Task: estimate the r²SCAN+rVV10 result for trigonal ReWTe4 (P-3m1) ((2+2) SL).
Answer: atomic volume 26.0 Å³ per atom

Q: What does HSE06 hybrid DFT give for tetragonal Fr2PtH2 (I4/mmm)?
A: The atomic volume is 28.4 Å³ per atom.

Task: estimate the rVV10 result for O1-NiO2 (P-3m1) (remark: doubtful).
Answer: harmonic mean of the directional hole effective masses 3.308 m_e

Task: estimate the HSE06+D3 result for an atomically thin sheet of GeP (germanium phosphide) (two monolayers stacked with a 180° twist, phosphorus above germanium) (remark: doubtful).
Answer: E_vac − E_CBM 4.28 eV